Calculated properties

| Compound | Case | Theory | Remark | Common logarithm of the forward reaction rate coefficient (per second, from the adsorbed state) at 400 °C |
|---|---|---|---|---|
| amorphous Al2O3 surface with an OH density of 7.2 nm⁻² | reaction O-H* + MoOCl4 → O-MoOCl3* + HCl at a full inhibitor layer of ethanol (bound by EtOH + OH* → C2H5O* + H2O; 5.4 per nm²), 1.11 nm² cell, gas at 10 Pa | transition-state theory on optB88-vdW//r2SCAN+rVV10 | not checked against measurements; an unconfirmed saddle; one patch of a glass that a learned potential made; the slab has a lower form; with estimated vibrations | 9.3 |